Calculations on the gas-phase reaction (CH3)2NNH2 → CH3NNH2 + CH3 with ωB97M-V//PBE0-D3(BJ) (remark: not checked against measurements) yield a reaction enthalpy Δ_rH at T = 298 K of 266.9 kJ mol⁻¹. Calculations on the gas-phase reaction Mo(EtCp)(CO)2(NO) + H2 → MoH(CO)2(NO) + EtCpH with ωB97M(2)//PBE0-D3(BJ) (remark: not checked against measurements) yield a reaction enthalpy ΔH_r at T = 298 K of 335.5 kJ mol⁻¹. Calculations on the gas-phase reaction SiBr2(CH3)2 → C2H6 + SiBr2 with ωB97M(2)//PBE0-D3(BJ) (remark: not checked against measurements) yield a reaction enthalpy Δ_rH at T = 298 K of 206.7 kJ mol⁻¹. With ωB97M-V//PBE0-D3(BJ), we obtain for the gas-phase reaction Ti(CH3)Cl3 → TiCl3 + CH3 a reaction enthalpy Δ_rH at T = 298 K of 207.8 kJ mol⁻¹. Calculations on the gas-phase reaction SnH3I → SnH2 + HI with PBE0-D3(BJ) (remark: not checked against measurements) yield a reaction enthalpy ΔH_r at T = 298 K of 188.4 kJ mol⁻¹ and a ΔS(298 K, 1 bar) for the reaction of 140 J/(mol K). Calculations on the gas-phase reaction SiCl3N(C(CH3)(NCH3))(CH3) → SiCl3NC(CH3)(NCH3) + CH3 with r2SCAN-D4//PBE0-D3(BJ) (remark: not checked against measurements) yield a reaction enthalpy Δ_rH at T = 298 K of 319.4 kJ mol⁻¹. With PBE0-D3(BJ)//ωB97X-D3(BJ), we obtain for the gas-phase abstraction Ni(dmap)2 + OH → Ni(CH3N(CH3)CH2C(CH3)O)(dmap) + H2O (dmap: 1-dimethylamino-2-propoxide) (remark: the same calculation in ωB97M-V missed its lab check on transition metals' reaction enthalpies) an enthalpy change of the reaction at 298 K of -147.4 kJ mol⁻¹. With RPBE//PBE0-D3(BJ), we obtain for the gas-phase reaction MoOBr4 → MoOBr3 + Br (remark: not checked against measurements) a reaction enthalpy Δ_rH at T = 298 K of 137.9 kJ mol⁻¹. With r2SCAN-D4//PBE0-D3(BJ), we obtain for the gas-phase reaction GeH3(OMe) → GeH4 + HCHO (remark: not checked against measurements) a reaction enthalpy ΔH_r at T = 298 K of 107.6 kJ mol⁻¹. With r2SCAN-D4//PBE0-D3(BJ), we obtain for the gas-phase reaction NbH3Cp2 → NbH2(cyclo[CCHCHCHCH])Cp + H2 (remark: not checked against measurements) a reaction enthalpy Δ_rH at T = 298 K of 251.5 kJ mol⁻¹. Calculations on the gas-phase reaction TeH(NHtBu) → Te + tBuNH2 with ωB97M-V//PBE0-D3(BJ) (remark: not checked against measurements; spin-orbit coupling is treated only roughly) yield a reaction enthalpy ΔH_r at T = 298 K of 44.4 kJ mol⁻¹, a Gibbs free energy change of the reaction at 298 K and 1 bar of 8 kJ mol⁻¹, a Gibbs free energy change of the reaction at 500 K and 1 bar of -17 kJ mol⁻¹ and a Gibbs free energy change of the reaction at 700 K and 1 bar of -41 kJ mol⁻¹. With ωB97M-V//ωB97X-D3(BJ), we obtain for the gas-phase ligand exchange AlF3 + SiH2I2 → AlF2I + SiH2FI (remark: not checked against measurements) an enthalpy change of the reaction at 298 K of -20.3 kJ mol⁻¹, a Gibbs free energy of the products relative to the reactants at 100 °C and 1 bar of -26.8 kJ mol⁻¹, a Gibbs free energy of the products relative to the reactants at 200 °C and 1 bar of -28.7 kJ mol⁻¹, a Gibbs free energy of the products relative to the reactants at 300 °C and 1 bar of -30.6 kJ mol⁻¹ and a Gibbs free energy of the products relative to the reactants at 400 °C and 1 bar of -32.5 kJ mol⁻¹. With CCSD(T)//PBE0-D3(BJ), we obtain for the gas-phase reaction Al(CH3)ClI → AlClI + CH3 (remark: not checked against measurements) a reaction enthalpy Δ_rH at T = 298 K of 340.2 kJ mol⁻¹. Calculations on the gas-phase reaction Al(C2H5)2(hfac) → Al(C2H5)2 + hfac (hfac: hexafluoroacetylacetonate) with ωB97M(2)//PBE0-D3(BJ) (remark: not checked against measurements) yield a reaction enthalpy Δ_rH at T = 298 K of 588.4 kJ mol⁻¹. With PBE0-D3(BJ), we obtain for the gas-phase reaction Hf(OEt)4 + NH3 → Hf(NH2)(OEt)3 + EtOH (remark: not checked against measurements) a reaction enthalpy ΔH_r at T = 298 K of 71.2 kJ mol⁻¹ and a ΔS(298 K, 1 bar) for the reaction of 15 J/(mol K). Calculations on the gas-phase reaction NH3 + cyclo[CH2SiH2CH2SiH2] → CH3SiH2CH2SiH2NH2 (second reactant: a molecular model of a carbosilane ring of two Si; surface modeled: a low-k organosilicate) with r2SCAN-D4//ωB97X-D3(BJ) (remark: not checked against measurements) yield an enthalpy change of the reaction at 298 K of -130.2 kJ mol⁻¹.